{"formula": "YCuNiP2", "sg": "I-4m2", "xc": "PBEsol+DMFT", "calculated bandgap energy [eV]": 0.00}
{"formula": "SnSi3Ge4", "sg": "R3m", "xc": "r²SCAN", "lowest optical-branch frequency at the BZ center (negative for an imaginary mode) [1/cm]": 49.78}
{"formula": "Cs4AuHCl2", "sg": "P2/m", "case": "ε_[010] = +1.5%, uniaxial", "xc": "PBEsol", "lowest optical-branch frequency at the BZ center (negative for an imaginary mode) [1/cm]": 23.53}
{"formula": "Au2In2PdSb", "sg": "R3m", "xc": "HSE06", "calculated bandgap energy [eV]": 0.00}
{"formula": "Mg2RuGa3", "sg": "R-3m", "case": "(0001) biaxial strain, ε = -2%", "xc": "PBEsol", "lowest optical-branch frequency at the BZ center (negative for an imaginary mode) [1/cm]": 50.82}
{"formula": "ZnHfO3", "sg": "R-3", "xc": "LDA+U", "average volume per atom [Å3/atom]": 11.0}
{"formula": "LaPt3", "sg": "Pm-3m", "xc": "WC", "electronic density of states near the Fermi level (within about 0.2 eV) [states/eV per atom]": 0.630}
{"formula": "CsGdO2", "sg": "P63/mmc", "xc": "MACE-MPA-0 (machine-learned potential)", "remark": "without LO-TO splitting", "ω_max(Γ) [1/cm]": 426}
{"formula": "delta-TaNO", "case": "(001) biaxial strain, ε = -1.5%", "xc": "PBEsol", "lowest optical-branch frequency at the BZ center (negative for an imaginary mode) [1/cm]": 108.7}
{"formula": "Cs2NaInH6", "sg": "Fm-3m", "case": "at 4.5 gigapascals", "xc": "OFR2", "average volume per atom [Å3/atom]": 14.6}
{"formula": "FeCo2AlC", "sg": "P4/mmm", "case": "(100) biaxial strain, ε = +2%", "xc": "MACE-MPA-0 (machine-learned potential)", "energy difference ΔE with respect to the unstrained lattice [meV atom⁻¹]": 10.56, "mean in-plane stress σ_∥ (positive = tensile) [GPa]": 7.817}
{"formula": "Na2SnZrTe4", "sg": "P2/m", "xc": "PBEsol", "lowest optical-branch frequency at the BZ center (negative for an imaginary mode) [1/cm]": 33.78}
{"formula": "TiGeO4", "sg": "I-4m2", "case": "(001) biaxial strain, ε = -2%", "xc": "PET-OMat-S (machine-learned potential)", "average volume per atom [Å3/atom]": 11.3}
{"formula": "Al3Co2", "sg": "P-3m1", "xc": "PBEsol", "electronic density of states near the Fermi level (within about 0.2 eV) [states/eV per atom]": 0.784, "G_H [GPa]": 84.94, "Hill-averaged Young's modulus [GPa]": 214.3, "elastic modulus C11 [GPa]": 259.9, "elastic modulus C12 [GPa]": 106.5, "elastic modulus C13 [GPa]": 76.42}
{"formula": "BaAu3Si", "sg": "R3m", "xc": "OFR2", "electronic density of states near the Fermi level (within about 0.2 eV) [states/eV per atom]": 0.307, "E − E(I4mm) [meV atom⁻¹]": -12.51}
{"formula": "NiCo2Sn2", "sg": "P3m1", "xc": "r²SCAN+rVV10", "electronic density of states near the Fermi level (within about 0.2 eV) [states/eV per atom]": 0.907}
{"formula": "HfAl5", "sg": "Cmmm", "case": "ε_[001] = +1%, uniaxial", "xc": "r²SCAN", "average volume per atom [Å3/atom]": 16.7}
{"formula": "orthorhombic-I HfO2", "xc": "r²SCAN", "lowest optical-branch frequency at the BZ center (negative for an imaginary mode) [1/cm]": 82.90, "mean clamped-ion dielectric constant": 4.733, "orientationally averaged refractive index in the long-wavelength limit": 2.176, "experiment": "HfO2 (phase not stated): electronic permittivity 4 (refractive index squared), refractive index 2.122 (at 589 nm)"}
{"formula": "DyRuSi3", "sg": "I4mm", "xc": "MACE-MPA-0 (machine-learned potential)", "formation energy [eV per atom]": -0.66}
{"formula": "TiPd5", "sg": "Cmmm", "xc": "PBEsol", "electronic density of states near the Fermi level (within about 0.2 eV) [states/eV per atom]": 0.579, "G_H [GPa]": 78.35, "Hill-averaged Young's modulus [GPa]": 208.3, "Poisson's ratio (Hill)": 0.329, "polycrystalline longitudinal sound velocity [km s⁻¹]": 5.273, "S-wave velocity of the polycrystalline material [km s⁻¹]": 2.661}
{"formula": "CaAg4Sb2", "sg": "R-3m", "xc": "PET-OMAD-S (machine-learned potential)", "average volume per atom [Å3/atom]": 21.3}
{"formula": "Na3HF2", "sg": "Immm", "case": "ε_[001] = +0.8%, uniaxial", "xc": "N12-SX", "calculated minimum direct band gap [eV]": 6.981}
{"formula": "HgCdSSe", "sg": "Pmm2", "xc": "r²SCAN+rVV10", "average volume per atom [Å3/atom]": 27.1}
{"formula": "LaIrGe2Sn", "sg": "I4mm", "xc": "HSE06", "lowest optical-branch frequency at the BZ center (negative for an imaginary mode) [1/cm]": 77.60}